First-principles data

formula; space group; case; theory; calculated minimum vertical band gap [eV]
monoclinic ordered Si0.5Ge2.5N4; No. 9; -0.8% biaxial strain in the (001) plane; HSE06; 4.490